| Formula | Space group | System | Functional | Result |
|---|---|---|---|---|
| Ru2Ta3O10 | P42/mnm | - | r2SCAN | shear modulus 103 GPa; Young's modulus 273 GPa |
| Sr3LaAsSe3 | I-43m | - | r2SCAN+rVV10 | density 4.90 g/cm³; energy above competing phases 33 meV/atom; cohesive energy 4.87 eV/atom |
| GeMoO5 | Cmcm | - | r2SCAN+U | bulk modulus 217 GPa |
| GdLuScH3O3 | Imm2 | - | HSE06 | net moment 0.0 μB per atom |
| Tm6CuSb2 | P-62m | - | r2SCAN | bulk modulus 68 GPa |
| Ca3MgO | Pm-3m | - | r2SCAN | surface energy of the lowest termination of the easiest face 0.57 J/m²; work function of the lowest termination of the easiest face 2.84 eV |
| Nb3MoCo2Ni2Si4 | Pm | - | r2SCAN | energy of formation -0.7 eV per atom |
| Rh2FeAl | Fm-3m | (110) surface | r2SCAN | surface energy 2.1 J/m² |